{"compound": "K3Ta2NbO9", "space_group": "Cmmm", "system": "neutral O vacancy (site 2 of 4), 30-atom cell", "method": "DFT (r2SCAN)", "remark": "doubtful: the moment doesn't fit the electron count, so bands are partly filled on this k-mesh", "net spin magnetisation per cell [μ_B]": 1.333, "maximum site-projected spin moment [μ_B]": 0.159}
{"compound": "Sc4RhPd2Ag(10-10) surface", "space_group": "R-3m", "system": "d_slab = 6.7 Å", "method": "DFT (r2SCAN)", "electron work function [eV]": 3.36}
{"compound": "PdRhSe3", "space_group": "R-3", "system": "neutral interstitial He, supercell size: 30 atoms, reference: pure elements", "method": "PET-OMAD-S (machine-learned potential)", "defect formation enthalpy ΔH_f [eV]": 0.99}
{"compound": "B2 PdCu", "space_group": "Pm-3m", "system": "Ga substitutional on Pd, site fraction 1/16", "method": "DFT (PBEsol)", "electronic density of states near the Fermi level (within about 0.4 eV) [states/eV per atom]": 0.639}
{"compound": "CrTi2NbN4", "space_group": "R3m", "system": "neutral N interstitial, 32-atom cell, from the pure elements", "method": "DFT (r2SCAN)", "defect formation enthalpy ΔH_f [eV]": 5.12}
{"compound": "fluorite-type PtSn2", "space_group": "Fm-3m", "system": "Al substitutional on Pt, site fraction 1/8", "method": "OFR2", "remark": "doubtful: it includes the strain energy of another functional's geometry", "substitutional energy [eV]": 2.01}
{"compound": "Ti2WCo9", "space_group": "R3m", "system": "neutral Ti-on-Co antisite (site 2 of 3), 36-atom cell, from the pure elements", "method": "DFT (PBEsol)", "defect formation enthalpy ΔH_f [eV]": 0.03}
{"compound": "HgZn3SeTe3", "space_group": "Amm2", "system": "neutral Zn monovacancy (next to 1 Se and 3 Te), 32 atoms per supercell", "method": "hybrid DFT (HSE06)", "theoretical largest gap near E_F [eV]": 1.079, "theoretical occupied-unoccupied gap [eV]": 0.000}
{"compound": "beta-K2SO4-type barium orthosilicate", "system": "B substitutional on Si, site fraction 1/4", "method": "DFT (r2SCAN)", "substitutional energy [eV]": 4.08}
{"compound": "V2FeCoPtNi3", "space_group": "Imm2", "method": "PBEsol+DMFT", "largest lasting magnetic moment of any d shell in the paramagnetic regime [μ_B]": 2.368, "maximum short-time (τ = 0) d-shell moment [μ_B]": 2.651}
{"compound": "MgBeSe2", "space_group": "I-42d", "system": "(110) surface, 10.0 Å film", "method": "hybrid DFT (HSE06)", "theoretical minimum vertical band gap [eV]": 3.873}
{"compound": "TaWSi", "system": "film with its surfaces parallel to the (010) planes, thickness ≈ 9 Å, indexed as {100} in the underlying tetragonal cell, Mo substituted for the outermost Ta", "method": "DFT (r2SCAN)", "electronic density of states near the Fermi level (within about 0.2 eV) [states/eV per atom]": 0.713}
{"compound": "Na2TiGeO5", "space_group": "P4/nmm", "system": "neutral Ge vacancy, 36-atom cell, from the pure elements", "method": "r2SCAN+rVV10", "defect formation enthalpy ΔH_f [eV]": 11.71}
{"compound": "VMoIr6", "space_group": "P-6m2", "method": "hybrid DFT (HSE06)", "electronic density of states near the Fermi level (within about 0.4 eV) [states/eV per atom]": 0.406}
{"compound": "Hf2Ti4In2C", "space_group": "I4/mmm", "method": "DFT (r2SCAN)", "lattice parameter along the a axis [angstrom]": 6.230, "cell length c [angstrom]": 8.147}
{"compound": "LaCN2F(110) surface", "space_group": "P21/m", "system": "d_slab = 6.3 Å", "method": "DFT (r2SCAN)", "remark": "doubtful: the cells may differ in a second way, such as a distortion that only some of them made, so their differences needn't come from the stated change", "electron affinity χ [eV]": 1.76}